Computed values

ScOsSi₃ (Cmmm, orthorhombic), gap: HSE06, wavelength: 365, period: 100, width: 30, height: 150; Meep, on r2SCAN; extinction ratio of the wire grid at 365 nm 26.5 dB; transmittance of the wire-grid polariser at a wavelength of 365 nm 66 %
HgAs₂ (P4₁2₁2, tetragonal), temperature: 300; r2SCAN meta-GGA; phonon thermal conductivity κph in the direction where it is highest, from the Boltzmann equation with r2SCAN at 300 K 0.62 W m⁻¹ K⁻¹; isotopically pure average lattice thermal conductivity at 300 K (r2SCAN, BTE) 0.56 W m⁻¹ K⁻¹; proportion of heat-carrying phonon scattering due to four-phonon interactions in an r2SCAN BTE calculation at 300 K 26.4 %; MFP below which phonons contribute 50% of κ_lat at 300 K (r²SCAN, BTE) 46.2 nm; phononic thermal conductivity κph parallel to the crystallographic a axis at 300 K from the BTE at the r2SCAN level 0.53 W m⁻¹ K⁻¹; component of the lattice thermal conductivity tensor along b at 300 K (DFT-r2SCAN, BTE) 0.53 W m⁻¹ K⁻¹
ZnBe₃Se₄ (P4̄m2, tetragonal); r2SCAN+rVV10; D_calc 4.62 g/cm³; formation energy ΔEcp relative to the most competing phases 19 meV per atom; cohesive energy 3.91 eV atom⁻¹
La₇Te₈ (Fm3̄m, cubic); anisotropic Eliashberg theory in r2SCAN; r2SCAN superconducting critical temperature from the anisotropic Eliashberg equations 0.0 K
La₂GaAlO₆ (R3̄, rhombohedral), temperature: 300; Boltzmann equation in r2SCAN; orientation-averaged phonon thermal conductivity at 300 K from r²SCAN Boltzmann transport calculations 4.83 W m⁻¹ K⁻¹; r2SCAN phonon thermal conductivity κph in the direction of poorest heat conduction at 300 K 4.40 W m⁻¹ K⁻¹; ratio of largest to smallest principal lattice thermal conductivity at 300 K from the phonon Boltzmann equation at the r²SCAN level 1.27; average phonon linewidth-to-frequency ratio at 300 K from the Boltzmann transport equation with r2SCAN 2.65 %; off-diagonal share of the lattice thermal conductivity at 300 K from r2SCAN Boltzmann transport 10.74 %
CdGa₂SnP₄ (I4̄, tetragonal), temperature: 300, mass of: Sn, mass: 28.1; Boltzmann equation in PET-MAD, on a structure that the potential relaxed and DFT didn't, with Sn's mass set to 28.1; direction-averaged lattice thermal conductivity κ_lat at 300 K from the phonon BTE with a machine learning potential and one element's atomic mass altered 17.79 W m⁻¹ K⁻¹; largest principal value of the MLIP-BTE lattice thermal conductivity tensor at 300 K after mass substitution on one element 18.75 W m⁻¹ K⁻¹; lattice thermal conductivity along the least conductive direction at 300 K (BTE, machine-learned potential, atomic mass of one element changed) 15.86 W m⁻¹ K⁻¹; κL,max/κL,min at 300 K with the mass of one element altered (MLIP, BTE) 1.18; isotopically pure κ_lat at 300 K (orientational average, phonon BTE, machine-learned force field, mass substitution on one element) 18.65 W m⁻¹ K⁻¹; MLIP-BTE average phonon linewidth normalized by frequency at 300 K with mass substitution on one element 0.73 %
V₃MoN₄ (Fmm2, orthorhombic); r2SCAN meta-GGA; ΔHf -1.15 eV atom⁻¹
Be₂GeTe₃ (R3m, rhombohedral); HSE06 hybrid DFT; calculated minimum vertical gap between the valence and conduction bands 1.51 eV
Cu₂B₃N₃I₂ (P321, trigonal); r2SCAN+rVV10; net magnetic moment μ 0.00 μ_B/atom
diamond cubic elemental silicon (Fd3̄m, cubic); r2SCAN meta-GGA; phonon thermal conductivity κph in the direction where it is highest, from the Boltzmann equation with r2SCAN at 300 K 159.73 W m⁻¹ K⁻¹
CuPt₂O₄ (I4₁/a, tetragonal); r2SCAN+U; elastic shear modulus 72 GPa; Young's modulus of elasticity 178 GPa
Pd2PtCd2In (Pmc21); r2SCAN meta-GGA; D_calc 12.05 g/cm³; formation energy ΔEcp relative to the most competing phases 31 meV per atom; cohesive energy 3.55 eV atom⁻¹; density of states at the Fermi level 0.33 per eV per atom